Calculated properties

Crystal; Symmetry; System; Theory; Remark; Result
Si(111) whose top-layer Si atoms each carry one H; -; "etch step OH(g) → OH (on its neighbour Si and a further Si), with the surface's Si-Si parted (the first reaction of OH• near the Si-Si back bond of (*Si)2Si(OH)2; once the site has reacted with 1 H2O), 1.15 nm² supercell"; HSE06-D3(BJ)//r²SCAN+rVV10 with a CCSD(T) cluster correction; "this method missed its lab check on barriers; a barrierless path may exist; a lower path may exist; another bond may react more easily; its electronic state is in doubt; semilocal DFT tends to lower or remove radicals' barriers"; reverse reaction barrier with an intermediate as the initial state 0.07 eV
(101) surface of α-cristobalite SiO₂ with 4.9 Q³ silanols/nm²; -; "band of the O-H stretch of weakly hydrogen-bonded OH bonded to Si (the lower in wavenumber of 2 such; one mode per cell) at the reacting site before the step O-SiMe3* + SiCl4 → O-SiCl3* + SiMe3Cl (earlier: SiMe3(NMe2) binds at O-H and loses NMe2 as HNMe2), 1.6 nm² surface cell"; HSE06-D3(BJ); -; average length of the bonds undergoing the stretching vibration 0.963 Å
reaction TiCpCl3(g) + 5 Al(C2H5)3(g) → Al3Ti(s) + AlCp(g) + AlCl3(g) + 15 C2H4(g) + 15/2 H2(g); -; -; ωB97M(2) with measured sublimation enthalpies and rev-vdW-DF2's formation energy of the solid; the same calculation in ωB97M-V missed its lab check; 298 K reaction enthalpy 12.91 eV
gaseous ReO2(NMe2); -; name: (dimethylamido)dioxorhenium; G0W0@ωB97X-D3(BJ)//ωB97X-D3(BJ); not checked against measurements; "binding energy of occupied level 13, counted from the highest, with levels of like energy grouped 17.0 eV; binding energy of occupied level 14, counted from the highest, with levels of like energy grouped 17.5 eV; binding energy of occupied level 15, counted from the highest, with levels of like energy grouped 21.6 eV; binding energy of occupied level 16, counted from the highest, with levels of like energy grouped 24.3 eV; binding energy of occupied level 17, counted from the highest, with levels of like energy grouped 27.9 eV; binding energy of occupied level 18, counted from the highest, with levels of like energy grouped 28.6 eV"
bixbyite In2O3; Ia-3; C on O's site next to Sn on In's site, charge 0, spin 1/2, on the In site with 6 O at a mean 2.18 Å, about C1 symmetry; PBEsol on HSE06 geometries; -; "total carbon spin population 0.64 electrons; total indium spin population 0.07 electrons; total oxygen spin population 0.29 electrons; total tin spin population 0.00 electrons"
the reaction Ru(acac)3* → Ru(CH3C(O)CHC(CH2)O)(acac)2* + H* on Ru(10-15) precovered with 8.9 H per nm²; -; 1.69 nm² cell, acac: acetylacetonate; optB88-vdW//rev-vdW-DF2; the same calculation in rev-vdW-DF2 missed its lab check on clean surfaces' barriers; "transition-state energy relative to the adsorbed reactant 0.22 eV; E_TS − E(gas-phase reactant) -3.27 eV; transition-state destabilisation relative to the clean surface, both energies referenced to the gas (positive = less stable) 1.80 eV"
ferroelectric Pca2_1 Hf₀.₅Zr₀.₅O₂(001) film sandwiched between O-terminated IrO₂(100) electrodes under short-circuit conditions; -; 8 cation planes thick, ordered alloy, rutile IrO2 strained to fit the film, abrupt single-domain model, polarization counted from cubic fluorite, with 1 O removed for each outermost cation at its top interface, polarized away from the top interface; RPBE on r²SCAN+rVV10 geometries; "not checked against measurements; an electrode reconstructed"; through-thickness electric field in the film (positive along P, negative against it) -4.8 MV/cm
gallium(III) arsenide; -; Nb-on-Ga substitution, net spin moment: 1 μB for charge +1, 2 μB for charge 0; HSE06; such energies were too low in their lab check; "vertical optical emission energy, conduction band to defect, charge +1 before capture 0.98 eV; vertical optical transition energy for electron ionization at q = 0 1.19 eV; vertical luminescence energy for valence-band hole capture, initial defect charge 0 0.16 eV; E_opt (vertical), hole photoionization to the valence band from charge +1 0.37 eV"
clean GaP(110); -; etch step COF2(g) → COF (on 1 P) + F (on 1 Ga) (COF2 breaking its C-F bond), 1.25 nm² supercell; RPBE//r²SCAN+rVV10; "not checked against measurements; the adsorbed state is a chemically bound adduct; the path starts from an adduct"; adsorption energy of the unreacted molecule (negative = exothermic) 0.09 eV
clean (110) surface of tungsten; -; "surface W atom (bonded to 10 W, and to 2 C of the adsorbate; 0.2 Å above the adsorbate-free surface's top heavy atom) beside intact adsorbed HfCp(NMe2)3, 0.88 nm⁻² coverage"; r²SCAN ΔSCF on r²SCAN+rVV10 geometries; "its lab check passed, but had no case like this; partly dissociated, with a bond stretched by over 18%"; "W 4f7/2 binding energy (referenced to the Fermi level, calibrated to one measured line) 31.52 eV; W 4f7/2 binding energy shift relative to the substrate peak 0.13 eV; ΔBE_initial(W 4f7/2) vs. substrate peak 0.32 eV; relaxation contribution to the W 4f7/2 chemical shift with respect to the substrate peak -0.19 eV"
gaseous RhMe(CO)3; -; name: tricarbonyl(methyl)rhodium; G0W0@ωB97X-D3(BJ)//ωB97X-D3(BJ); not checked against measurements; "binding energy of occupied level 1, counted from the highest, with levels of like energy grouped 8.3 eV; binding energy of occupied level 2, counted from the highest, with levels of like energy grouped 9.1 eV; binding energy of occupied level 3, counted from the highest, with levels of like energy grouped 9.6 eV; binding energy of occupied level 4, counted from the highest, with levels of like energy grouped 9.8 eV; binding energy of occupied level 5, counted from the highest, with levels of like energy grouped 10.2 eV; binding energy of occupied level 6, counted from the highest, with levels of like energy grouped 13.2 eV"
monoclinic zirconium oxide; No. 14; defect pair of an Al-on-Zr substitution and a F-on-O substitution, charge +1, spin 1/2, on the O site with 3 Zr at a mean 2.09 Å, about C1 symmetry, nucleus: F with 2 Zr at 2.22 to 2.23 Å and 1 Al at 2.38 Å, part of the defect, 2.64 Å from the atom with the most spin; r²SCAN on HSE06 geometries; "a lower, rearranged state exists; in a test radical the isotropic part was over 25% off the all-electron value"; "Fermi contact hyperfine constant for ¹⁹F -2.79 MHz; ¹⁹F dipolar hyperfine coupling T (A∥ = A_iso + 2T) 9.11 MHz"